With DFT (PBEsol), we obtain for wurtzite-structure GaN containing 16.7 at.% calcium and 16.7 at.% zirconium relative to total cations (single-domain (0001) epitaxial film, +2% biaxial strain, alloy modeled by one Ga32Ca8Zr8N48 SQS) (remark: the same calculation in r2SCAN+rVV10 missed its lab check) a piezoelectric modulus d33,f of a laterally clamped film along the surface normal of 11.46 pm/V.
Calculations on ZrO2:Al (Pca2₁, 12.5% cation-site substitution, 3.12% of O sites vacant for charge balance) (ε_biax = +2%, (001) film, one Zr28Al4O62 SQS, monodomain, axes: 1 long, 3 along P (P = 0 in fluorite)) with r²SCAN+rVV10 (remark: not checked against measurements; the polar phase is strongly distorted; a more distorted form of the stress-free polar phase is lower) yield a piezoelectric modulus d33,f of a laterally clamped film along the surface normal of -9.65 pm/V.
Calculations on polar orthorhombic (Pca21) HfO2 with Ba on 6.25% of the cation sites and W on 6.25% of the cation sites (stress-free, one quasi-random Hf28Ba2W2O64 cell, single domain, axis 1 the long one and 3 along the polarization as counted from fluorite) with r²SCAN+rVV10 (remark: not checked against measurements) yield a substrate-clamped piezoelectric response d33,f along c of -5.57 pm/V.
Calculations on polar o-ZrO2 co-doped with cation-site Al (6.25%) and anion-site Cl (3.12%) (no applied stress, random alloy modelled by one Zr30Al2O62Cl2 SQS, single-domain, axis convention: 1 the longest axis, 3 parallel to P on the fluorite-referenced branch) with r²SCAN+rVV10 (remark: not checked against measurements) yield a substrate-clamped piezoelectric response d33,f along c of -5.57 pm/V.